1. monoclinic hafnium oxide [P2_1/c], Sr_Hf-Li_i complex, total spin moment of 1 μB in the +2 charge state and 0 μB in the +1 charge state: HSE06 + one-dimensional multiphonon theory (remark: the carrier changes its orbital on the way; the host also self-traps holes; from an extrapolated curve; such values missed their lab check badly, and real capture can be far faster) direct multiphonon capture cross-section at 300 K (hole capture at charge +1) 1.1e-19 cm², direct multiphonon capture cross-section at 150 K (hole capture at charge +1) 6.2e-22 cm², direct multiphonon capture cross-section at 450 K (hole capture at charge +1) 1.2e-18 cm², direct multiphonon capture coefficient at 300 K (hole capture at charge +1) 7.4e-13 cm³/s, activation energy of the capture cross-section near 300 K (hole capture at charge +1) 0.17 eV
2. quartz (silica) [P3_221], P_Si-O_i complex, net magnetization 0 μB (q = +1), 1 μB (q = 0), metastable geometry for q = 0: HSE06 + one-dimensional multiphonon theory (remark: a lower electronic state was found; one vibration describes it poorly; such values missed their lab check badly, and real capture can be far faster) direct multiphonon capture cross-section at 300 K (hole capture at charge 0) 7.5e-17 cm², direct multiphonon capture cross-section at 150 K (hole capture at charge 0) 8.1e-18 cm², direct multiphonon capture cross-section at 450 K (hole capture at charge 0) 2.4e-16 cm², direct multiphonon capture coefficient at 300 K (hole capture at charge 0) 4.3e-10 cm³/s, activation energy of the capture cross-section near 300 K (hole capture at charge 0) 0.08 eV
3. 4H-silicon carbide, V_Si-O_i complex, hexagonal Si site, spin moment 1 μB in charge state +1 and 0 μB in charge state 0: HISS + one-dimensional multiphonon theory with HSE06 coupling (remark: the same atoms are lower as another defect; the spin is unsure; may be a broken-symmetry spin state; the carrier changes its orbital on the way; from an extrapolated curve; such values missed their lab check badly, and real capture can be far faster) direct multiphonon capture cross-section at 300 K (hole capture at charge 0) 1.9e-15 cm²
4. wurtzite gallium nitride, Al_Ga-Zn_Ga complex, total spin moment of 1 μB in the 0 charge state and 0 μB in the -1 charge state: HSE06 + one-dimensional multiphonon theory (remark: from an extrapolated curve; other routes probably dominate; such values missed their lab check badly, and real capture can be far faster) direct multiphonon capture cross-section at 300 K (hole capture at charge -1) 5.9e-16 cm², direct multiphonon capture cross-section at 150 K (hole capture at charge -1) 1.3e-15 cm², direct multiphonon capture cross-section at 450 K (hole capture at charge -1) 3.5e-16 cm², direct multiphonon capture coefficient at 300 K (hole capture at charge -1) 5.9e-09 cm³/s, activation energy of the capture cross-section near 300 K (hole capture at charge -1) -0.03 eV